First-principles data

At the PBEsol on HSE06 geometries level, N on O's site in α-Al2O3 in R-3c (charge 0, spin 1/2, about C2 symmetry, nucleus: Al with 6 O at 1.85 to 2.02 Å, 4.69 Å from the atom with the most spin, mean of 2 alike) shows an e²qQ/h of ²⁷Al of 2.55 MHz and a N↑ − N↓ in the atom's Voronoi cell of 0.003 electrons.